Q: What does DFT-r2SCAN give for Au substituting for Ga in α-gallium sesquioxide (#167) (remark: the spin is unsure)?
A: The unpaired electron number in the q = +2 state is 0.0, the unpaired electron number in the q = +1 state is 1, the unpaired electron number in the q = 0 state is 2, the unpaired electron number in the q = -1 state is 1, the unpaired electron number in the q = -2 state is 0.0 and the Au site-projected magnetic moment inside the PAW augmentation sphere, defect charge +1 is 0.39 Bohr magnetons.

Q: What does DFT-r2SCAN give for the Si interstitial in alpha-aluminium trifluoride (remark: a lower state may be missing; the spin is unsure)?
A: The unpaired electron number in the q = +4 state is 0.0.

Task: estimate the r2SCAN+rVV10 result for Sn substituting for W in 2H-tungsten(IV) sulfide (remark: the spin is unsure).
Answer: unpaired electron number in the q = -1 state 1, unpaired electron number in the q = -2 state 0.0 and Sn site-projected magnetic moment inside the PAW augmentation sphere, defect charge -1 0.01 Bohr magnetons

Task: estimate the r2SCAN+rVV10 result for the W interstitial in monoclinic diarsenic triselenide (remark: the spin is unsure; a lower state may be missing).
Answer: unpaired electron number in the q = +3 state 3, unpaired electron number in the q = +2 state 0.0, unpaired electron number in the q = +1 state 1, unpaired electron number in the q = 0 state 0.0, unpaired electron number in the q = -2 state 0.0 and W site-projected magnetic moment inside the PAW augmentation sphere, defect charge +3 2.19 Bohr magnetons

Q: What does DFT-r2SCAN give for interstitial Mo in wurtzite AlN (P63mc) (remark: the spin is unsure; a lower state may be missing; the guest may have taken a host atom's site)?
A: The unpaired electron number in the q = +5 state is 1, the unpaired electron number in the q = +4 state is 2, the Mo site-projected magnetic moment inside the PAW augmentation sphere, defect charge +5 is 0.81 Bohr magnetons and the Mo site-projected magnetic moment inside the PAW augmentation sphere, defect charge +4 is 1.48 Bohr magnetons.

Task: estimate the DFT-r2SCAN result for Si on Li's site in ferroelectric LiTaO3 (R3c).
Answer: unpaired electron number in the q = +3 state 0.0 and unpaired electron number in the q = +2 state 1

Q: What does DFT-r2SCAN give for interstitial Mo in bixbyite In2O3 (Ia-3) (remark: the spin is unsure; a lower state may be missing)?
A: The unpaired electron number in the q = +6 state is 0.0, the unpaired electron number in the q = +5 state is 1, the unpaired electron number in the q = +4 state is 2 and the unpaired electron number in the q = +3 state is 3.

Q: What does DFT-r2SCAN give for the W interstitial in CuAu-ordered Ga₀.₅Al₀.₅As (#115) (chemically ordered alloy) (remark: the spin is unsure; a lower state may be missing)?
A: The unpaired electron number in the q = +3 state is 3, the unpaired electron number in the q = +2 state is 2, the unpaired electron number in the q = +1 state is 1, the unpaired electron number in the q = 0 state is 0.0, the W site-projected magnetic moment inside the PAW augmentation sphere, defect charge +3 is 2.05 Bohr magnetons and the W site-projected magnetic moment inside the PAW augmentation sphere, defect charge +2 is 1.35 Bohr magnetons.

Task: estimate the DFT-r2SCAN result for Co on Ge's site in zinc-blende GeSi (F-43m).
Answer: unpaired electron number in the q = +1 state 0.0, unpaired electron number in the q = 0 state 1, unpaired electron number in the q = -2 state 1, Co site-projected magnetic moment inside the PAW augmentation sphere, defect charge 0 0.74 Bohr magnetons and Co site-projected magnetic moment inside the PAW augmentation sphere, defect charge -2 0.68 Bohr magnetons

Q: What does DFT-r2SCAN give for Ge substituting for Al in alpha-aluminum(III) oxide (#167)?
A: The unpaired electron number in the q = +1 state is 0.0, the unpaired electron number in the q = -1 state is 0.0, the unpaired electron number in the q = -2 state is 1, the unpaired electron number in the q = -3 state is 0.0 and the Ge site-projected magnetic moment inside the PAW augmentation sphere, defect charge -2 is 0.40 Bohr magnetons.

Q: What does r2SCAN+rVV10 give for Sb substituting for Mo in 2H-molybdenum(IV) selenide (#194) (remark: the spin is unsure)?
A: The unpaired electron number in the q = +1 state is 2, the unpaired electron number in the q = 0 state is 1, the unpaired electron number in the q = -1 state is 0.0, the unpaired electron number in the q = -2 state is 1, the Sb site-projected magnetic moment inside the PAW augmentation sphere, defect charge +1 is 0.00 Bohr magnetons and the Sb site-projected magnetic moment inside the PAW augmentation sphere, defect charge 0 is 0.00 Bohr magnetons.

Q: What does DFT-r2SCAN give for C substituting for O in wurtzite beryllium monoxide (remark: the spin is unsure)?
A: The unpaired electron number in the q = -1 state is 1 and the unpaired electron number in the q = -2 state is 0.0.